Simulation summary

CdSe3Te2Zn4 (space group R3m) / r2SCAN / minimum optical phonon frequency ω_min at the Γ point (imaginary modes negative) 25.73 cm⁻¹